According to r2SCAN+rVV10, Cs2TcP2 (Ibam) has a saturation magnetisation μ_0M_s of 0.015 T and a spin polarization P at the Fermi energy of 29 %. At the r2SCAN+U level, Lu1 O3 Ti1 (No. 9) shows a saturation magnetisation μ_0M_s of 0.064 T. At the r2SCAN level, Mg2 Mn3 S8 Ti1 (No. 12) shows a saturation magnetisation μ_0M_s of 0.15 T and a spin polarization P at the Fermi energy of 15 %. According to r2SCAN+rVV10, C20H36Cl2CuN12O8 (No. 2) has a saturation magnetisation μ_0M_s of 0.017 T.